amorphous Ga-Zn oxide (Ga:Zn = 1:5), O atom (bonded to 1 Ga and 3 Zn; 3.86 Å from the defect) at an O vacancy (charge +2; the missing O was bonded to 1 Ga and 2 Zn; nearest metals Zn at 2.3 Å, Zn at 2.6 Å, Zn at 2.7 Å, Zn at 2.7 Å and Ga at 3.1 Å) by DFT (r2SCAN) (remark: not checked against measurements; a learned potential made the glass; includes a lasting rearrangement of the glass; without the cell's charged background, about 0.2 eV higher per unit of positive charge; with the core hole its sign may differ) => initial-state oxygen 1s core-electron binding energy minus its mean value in the film without defects 0.39 eV, initial-state ΔBE(O 1s) vs. the same atom without the defect 0.01 eV
atomic I adsorbed on Co(0001) by RPBE//rev-vdW-DF2 (remark: the same calculation in rev-vdW-DF2 missed its lab check) => adsorption energy, with more negative values meaning stronger binding -2.57 eV, formation energy relative to HI(g) and H2(g) -1.54 eV
clean ruthenium (0001) surface, tetraisopropoxohafnium adsorbed on a full inhibitor layer of (dimethylamino)trimethylsilane (bound by SiMe3(NMe2) → SiC5H14N* + ½ H2; 1.9 per nm²), 1.57 nm² cell by rev-vdW-DF2//r2SCAN+rVV10 (remark: not checked against measurements) => non-dissociative adsorption energy (negative if bound) -0.20 eV
adsorbed O2 on Al/Rh-terminated RhAl(110) by rev-vdW-DF2 (remark: this method missed its lab check; some starts fell apart, so it may be short-lived) => adsorption energy, with more negative values meaning stronger binding -1.52 eV, formation energy relative to H2O(g) and H2(g) 3.33 eV
BN (space group F-43m), Sb on B's site, neutral, 1e20 defects/cm³ by PBEsol (partly with r2SCAN force constants) + T-matrix and Boltzmann transport (remark: the same calculation in r2SCAN missed its lab check; from a small supercell, whose images affect the defect strongly) => average phonon-defect scattering rate at 3 THz due to force-constant changes only 0.62 ns⁻¹, average phonon-defect scattering rate at 4 THz due to force-constant changes only 2.1 ns⁻¹, average phonon-defect scattering rate at 6 THz due to force-constant changes only 14 ns⁻¹, average phonon-defect scattering rate at 8 THz due to force-constant changes only 68 ns⁻¹, average phonon-defect scattering rate at 12 THz due to force-constant changes only 260 ns⁻¹, average phonon-defect scattering rate at 16 THz due to force-constant changes only 170 ns⁻¹
amorphous Si3N4 with surface densities of 4.3 NH2 and 4.3 NH per nm², reaction [C2H3O2]* + HfCp2Me2 → Me* + [C2H3O2]Hf(C5H5)2Me (HfCp2Me2 = bis(cyclopentadienyl)dimethylhafnium) at a full inhibitor layer of acetic acid (bound by AcOH + NH2* → C2H3O2* + NH3; 4.3 per nm²), 1.16 nm² cell by r2SCAN+rVV10 (remark: not checked against measurements; its edge-sharing tetrahedra may be unusually reactive; one patch of a glass that a learned potential made; other bonds change too; the slab has a lower form) => energy of the adsorbed products relative to the separated reactants -1.26 eV, reaction energy between isolated reactants and isolated products -0.78 eV
single-layer MoS2 with an amorphous HfO2 overlayer, mean line of the regular O atoms inside the amorphous HfO2 in a stack by r2SCAN ΔSCF on HSE06+D3(BJ) geometries (remark: one small model of the interface) => core-level O 1s binding energy (from the valence band maximum of monolayer MoS2, calibrated to one measured line) 528.68 eV
monoclinic HfO2 (space group P21/c), Fe on Hf's site, charge +2, spin 3, about C1 symmetry, nucleus: Fe with 6 O at 1.80 to 2.21 Å, part of the defect and with the most spin by r2SCAN on HSE06 geometries (remark: transition-metal guests' couplings missed their lab check; a lower, rearranged state exists; the orbital term is left out, and may be large) => ⁵⁷Fe isotropic HFC constant -7.31 MHz, b(⁵⁷Fe) in A∥ = a + 2b 2.30 MHz
gas-phase dissociative ionization e⁻ + SiMe3(CF3) → SiMe2(CF3)⁺ + CH3 + 2 e⁻ by r2SCAN-D4//ωB97X-D3(BJ) (remark: not checked against measurements) => thermodynamic threshold energy at 0 K 11.02 eV
bare C54-TiSi2(001), surface Si atom (bonded to 2 Si and 4 Ti, and to Si of the adsorbate; 0.1 Å below the adsorbate-free surface's top heavy atom) beside intact adsorbed SiF4, coverage 0.64 per nm² by PBEsol ΔSCF on r2SCAN+rVV10 geometries (remark: its lab check passed, but had no case like this; the thin slab distorts; the surface is metastable, as it has a lower form; a bond of the surface opens) => E_B(Si 2p3/2) (E_F = 0, calibrated to one experimental line) 99.31 eV, Si 2p3/2 binding energy shift relative to the substrate peak 0.15 eV
CH3CH(CH2)CH3(ads) on Al3Ti(110) with Al termination by rev-vdW-DF2 => total net Bader charge summed over the adsorbate atoms -0.72 e, ΔΦ_ads at an area of 1.4 nm² per adsorbate 0.02 eV, highest adsorbate normal-mode frequency (harmonic approximation) 3002 cm^-1
α-arsenic(III) telluride, Zr-for-As substitution, on the 4i site with 6 Te neighbours at a mean 2.87 Å by hybrid DFT (HSE06) => shortest Zr–Te bond length, q = +1 2.82 Å, displacement of Zr from the lattice site in charge state +1 0.27 Å, shortest Zr–As bond length, q = -3 2.67 Å, displacement of Zr from the lattice site in charge state -3 0.59 Å
rutile TiO2 with 3 Sn for Ti in 8 formula units, one quasi-random cell, stress-free, space group Imm2, the ideal rutile cell's axes a ≤ b by DFT (LDA) (remark: the same calculation in r2SCAN+rVV10 missed its lab check; functionals give different space groups; the cell is polar, so this may be a frozen ferroelectric's response; undoped rutile TiO2 comes out much too soft) => soft-mode wavenumber along a 87 cm^-1, frequency of the soft mode polarized along b 87 cm^-1, c-axis soft-mode frequency 297 cm^-1, soft-mode fraction of the ionic dielectric constant along a 0.19, b-axis soft-mode contribution normalized to the b-axis ionic dielectric constant 0.19, soft-mode fraction of the ionic dielectric tensor component ε_ion,cc 0.64
diamond cubic elemental silicon (space group Fd-3m, #227), Ir interstitial, charge 0, spin 1/2, about Cs symmetry, nucleus: Ir with 6 Si at 2.33 to 2.44 Å, part of the defect, 2.33 Å from the atom with the most spin by hybrid DFT (HSE06) (remark: transition-metal guests' couplings missed their lab check; much of the isotropic part may be the PAW potential's error; the PAW potential made test molecules' isotropic parts too large; the orbital term is left out, and may be large; the isotropic part lacks core polarization; in a test radical the isotropic part was over 25% off the all-electron value) => principal ¹⁹³Ir hyperfine coupling constant (smallest in magnitude) -40.8 MHz, iridium-193 hyperfine tensor eigenvalue with the second-largest absolute value -41.0 MHz, iridium-193 hyperfine tensor eigenvalue with the largest absolute value -56.5 MHz
gaseous Al(MeCp)Me, name: methyl(methylcyclopentadienyl)aluminium by binary-encounter-Bethe (BEB) theory on Hartree-Fock orbitals with an ωB97M-V threshold (remark: not checked against measurements) => maximum total electron-impact ionization cross section 19.9 Å², electron energy at the peak of the ionisation cross section 68 eV
Al3YN4 (space group Cm, #8), Cr-for-Y substitution, an ordered alloy by DD-RSH-CAM (remark: this method missed its lab check on levels) => no-phonon line energy for hole trapping by the defect in charge state 0 2.17 eV, Franck–Condon relaxation energy on hole trapping by the 0 charge state 0.93 eV, average phonon energy for hole capture in charge state 0 80 meV, Huang–Rhys factor (lower bound) for hole capture in the 0 charge state 11.7, ΔE_b (classical, nonradiative hole capture, q = 0) 0.41 eV, photoluminescence peak energy for radiative recombination of a valence-band hole with the defect in charge state 0 1.24 eV
addition reaction MoOCl4 + H2 → MoH(OH)Cl4 in the gas phase by transition-state theory with Eckart tunneling on PBE0-D3(BJ)//ωB97X-D3(BJ) (remark: not checked against measurements; may be far slower at low pressure) => log10 k at 100 °C (high-pressure limit, k in cm³ molecule⁻¹ s⁻¹) -39.1, log10 k at 200 °C (high-pressure limit, k in cm³ molecule⁻¹ s⁻¹) -33.8, log10 k at 300 °C (high-pressure limit, k in cm³ molecule⁻¹ s⁻¹) -30.1, log10 k at 400 °C (high-pressure limit, k in cm³ molecule⁻¹ s⁻¹) -27.4
clean tungsten (110) surface, reaction Hf(NMe2)4 → C8H23HfN4* + H* (by C-H scission; Hf(NMe2)4 = tetrakis(dimethylamido)hafnium) at a full inhibitor layer of pyrrole (bound by pyrrole → C4H4N* + ½ H2; 4.7 per nm²), 1.48 nm² cell by optB88-vdW//r2SCAN+rVV10 (remark: not checked against measurements; an unconfirmed saddle) => saddle-point energy relative to the isolated reactants 0.82 eV, activation barrier from the adsorbed state 2.10 eV, transition-state destabilization by the inhibitor (positive if raised), inhibited minus uninhibited surface at their respective best sites 3.75 eV
GaN (wurtzite), Hf content 6.25% of cation sites, compensating cation vacancies 2.08% of cation sites, stress-free, one quasi-random Ga44Hf3N48 cell, single domain by DFT (r2SCAN) (remark: not checked against measurements) => piezoelectric stress coefficient e33 0.85 C m⁻², piezoelectric stress coefficient e31 -0.37 C m⁻², piezoelectric stress coefficient e15 -0.27 C m⁻², effective piezoelectric stress coefficient e31,f of a clamped film -0.60 C m⁻²
SiH2I adsorbed on Mo/Si-terminated tetragonal MoSi2(110) by r2SCAN+rVV10//rev-vdW-DF2 (remark: the same calculation in rev-vdW-DF2 missed its lab check; some starts fell apart, so it may be short-lived) => ΔE_f (vs. SiH4(g), HI(g), H2(g)) -2.42 eV
amorphous TiO2 with 4.1×10¹⁴ OH/cm², HfCl4 adsorbed on a full inhibitor layer of bis(dimethylamino)dimethylsilane (bound by SiMe2(NMe2)2 + H* → SiC4H12N* + C2H7N; 2.0 per nm²), 1.46 nm² cell, gas at 10 Pa by transition-state theory on optB88-vdW//r2SCAN+rVV10 (remark: not checked against measurements; one patch of a glass that a learned potential made; with estimated vibrations) => log₁₀ of the equilibrium fractional surface coverage of the undissociated molecule at 250 °C, reactions excluded -2.0
niobium metal (space group Im-3m, #229), Be_Nb at the (112) CTB, after sliding sideways from the ideal structure by RPBE on r2SCAN geometries (remark: not checked against measurements; the reference site may not be converged) => segregation energy at the site closest to the fault plane (negative = bound) -0.122 eV
single Ni adatom on a freestanding 1T-PtS2 monolayer by hybrid DFT (HSE06) (remark: the same atoms are lower as another defect; such sites, shapes and spins missed their lab check) => nearest-neighbor Ni–S distance in charge state -1 2.20 Å, vertical height of Ni above the outermost atomic layer of the monolayer, charge state -1 0.40 Å, Bader charge of the Ni atom in charge state -1 0.56 e
gaseous Ge(NMe2) by ωB97M-V//PBE0-D3(BJ) => spin multiplicity of the ground state 2